DFT results

CaNbN₂ (R3̄m) was studied in DFT (r2SCAN), where its incompressibility equals 206 GPa, its modulus of rigidity equals 147 GPa and its elastic modulus (E) equals 357 GPa.
K₂Si₂O₅ (Aea2) was studied in DFT (r2SCAN), where its crystallographic density D_x equals 2.47 g/cm3, its ΔE vs. competing phases equals 32 meV atom⁻¹ and its E_coh equals 5.51 eV per atom. As measured, K2Si2O5 (amorphous) has a density of 2.468 g/cm³.
rhombohedral CsPbF₃ was studied in DFT (r2SCAN), where its max. thickness-shear k² equals 29.3 %.
MnS (P6₃mc) was studied in hybrid DFT (HSE06), where its calculated bandgap energy equals 4.02 eV.
BaIr₂Al₉ (P6/mmm) (element: Al) was studied in PBEsol, harmonic, where its minimum PBEsol ω_opt at Γ (< 0 if imaginary) equals 34 1/cm, its PBEsol maximum zone-center phonon frequency without the nonanalytic term equals 522 1/cm, its lowest cell-doubling zone-boundary phonon frequency from PBEsol (imaginary frequencies given as negative) equals 45 1/cm, its PBEsol minimum phonon frequency ω_min (negative if imaginary, otherwise set to 0) equals 0 1/cm, its maximum phonon frequency (PBEsol) equals 538 1/cm and its PBEsol mean phonon frequency ⟨ω⟩ equals 214 1/cm.
Within r2SCAN+rVV10, CsCuS (Cmcm) is found to have a volume per atom of 33.6 Å³/atom.
MoCuBeB₂ (I4̄m2) was studied in DFT (r2SCAN), where its volume per atom equals 8.9 Å³/atom.
HfZrN2I2 (Pmm2) (temperature: 300, carriers: holes, doping: 19) was studied in DFT (r2SCAN), where its ion-clamped dielectric constant passed to AMSET equals 5.7.
RbHgBr3 (R-3c) was studied in hybrid DFT (HSE06), where its calculated lowest direct bandgap equals 0.57 eV.
Hg₂TaOF₅ (P1̄) was studied in r2SCAN+D4, where its formation energy from the elements equals -2.55 eV per atom.
Ga2SnO4 (Ama2) (no spin) was studied in DFT (r2SCAN), where its formation energy from the elements equals -1.78 eV per atom.
Within DFT (r2SCAN), TiPd₃Cd₂H (P4/mmm) is found to have a volume per atom of 14.4 Å³/atom.
PbICl (P4/nmm) was studied in rev-vdW-DF2, where its crystallographic density D_x equals 6.68 g/cm3.
Ba₃PCl₃ (Pm3̄m) was studied in an independent-particle absorption spectrum (r2SCAN, shifted to HSE06's gap), where its optical absorption edge taken at α = 1 μm⁻¹ equals 1.69 eV, its ion-clamped dielectric constant within the independent-particle approximation (IPA) equals 4.19, its spread of the absorption onset energy E_onset between polarisations equals 0.00 eV and its calculated absorption onset relative to the band gap equals 0.00 eV.
pseudo-orthorhombic CaAl₂Si₂O₈ was studied in hybrid DFT (HSE06), where its calculated lowest direct bandgap equals 6.63 eV.
Within DFT (r2SCAN), MgGeTeO₆ (P312) is found to have a volume per atom of 10.8 Å³/atom.